crystal, symmetry, theory, result
RbHg2UI6, R-3, r²SCAN+U, "sizes of spin moments (with spin-orbit coupling, U) 1.42 μB"
Sc2CoPt3Si4, P-4m2, r²SCAN, "sizes of spin moments (with spin-orbit coupling, Co) 0.75 μB"
Sr2InIrO6, Fm-3m, r²SCAN, "sizes of spin moments (with spin-orbit coupling, Ir) 0.69 μB; net spin moment (with spin-orbit coupling) 1.63 μB per formula unit"
Cs2NiAuO4, Fdd2, r²SCAN+U+rVV10, "sizes of spin moments (with spin-orbit coupling, Ni) 0.79 μB"